Calculated properties

the gas-phase insertion RuCl2(CO)3 + SiF2 → Ru(SiClF2)Cl(CO)3 was studied in ωB97X-D3(BJ), where its Ru-Cl distance (reacting bond in the first reactant) equals 2.31 Å, its Ru-Cl Mayer bond order (reacting bond in the first reactant) equals 0.95 and its Hirshfeld charge on the Ru in the first reactant equals 0.39 e.

Within ωB97X-D3(BJ), the gas-phase protolysis RuCl2(CO)3 + HI → RuClI(CO)3 + HCl is found to have a Ru-Cl distance (reacting bond in the first reactant) of 2.31 Å, a Ru-Cl Mayer bond order (reacting bond in the first reactant) of 0.95, a Hirshfeld charge on the Ru in the first reactant of 0.39 e, a H-I distance (reacting bond in the second reactant) of 1.61 Å and a H-I Mayer bond order (reacting bond in the second reactant) of 0.99.

Within ωB97X-D3(BJ), the gas-phase protolysis Ru(acac)2(CO)2 + HCl → Ru(acac)Cl(CO)2 + Hacac (Hacac: acetylacetone (enol), acac: acetylacetonate) is found to have a Ru-Cl distance (new bond in the first product) of 2.31 Å, a Ru-Cl Mayer bond order (new bond in the first product) of 1.01, a Hirshfeld charge on the Ru in the first product of 0.46 e, a H-O distance (new bond in the second product) of 1.01 Å and a H-O Mayer bond order (new bond in the second product) of 0.86.

the gas-phase ligand exchange Ru(CH3)Cp(CO)2 + AlCl3 → Ru(CH3)Cl(CO)2 + AlCpCl2 was studied in ωB97X-D3(BJ), where its Ru-Cl distance (new bond in the first product) equals 2.27 Å, its Ru-Cl Mayer bond order (new bond in the first product) equals 0.85, its Hirshfeld charge on the Ru in the first product equals 0.41 e, its Al-C distance (new bond in the second product) equals 2.19 Å, its Al-C Mayer bond order (new bond in the second product) equals 2.18 and its Hirshfeld charge on the Al in the second product equals 0.46 e.

the saddle point for gas-phase formation of Ru(SiClF2)Cl(CO)3 from RuCl2(CO)3 and SiF2 by insertion (singlet path, step 2 of 2) was studied in ωB97X-V, where its Ru-Cl distance (bond that the reaction breaks) equals 3.04 Å, its Ru-Cl Mayer bond order (bond that the reaction breaks) equals 0.19, its Ru-Si distance (bond that the reaction forms) equals 2.31 Å, its Ru-Si Mayer bond order (bond that the reaction forms) equals 0.88, its Si-Cl distance (bond that the reaction forms) equals 2.08 Å and its Si-Cl Mayer bond order (bond that the reaction forms) equals 1.05.